With hybrid DFT (HSE06), we obtain for wurtzite Al₀.₇₅Sc₀.₂₅N:Be (6.25% of cation sites) with compensating N vacancies (2.08% of N sites) (stress-free, one quasi-random Al33Sc12Be3N47 cell, single domain) (remark: the same calculation in r2SCAN+rVV10 missed its lab check) a d33 of 14.0 pm/V, a d31 of -5.3 pm/V, a d15 of -2.5 pm/V and an effective piezoelectric coefficient d33,f of a clamped film along c of 8.76 pm/V.
Calculations on polar orthorhombic HfO₂ (space group 29) with cation-site Gd at 6.25% and compensating O vacancies on 1.56% of the O sublattice (stress-free, one quasi-random Hf30Gd2O63 cell, single domain, axis 1 the long one and 3 along the polarization as counted from fluorite) with hybrid DFT (HSE06) (remark: not checked against measurements) yield a d33 of -1.7 pm/V, a d31 of -3.7 pm/V, a d32 of -1.7 pm/V, a d15 of -3.7 pm/V, a d24 of 5.5 pm/V and an effective piezoelectric coefficient d33,f of a clamped film along c of -3.25 pm/V.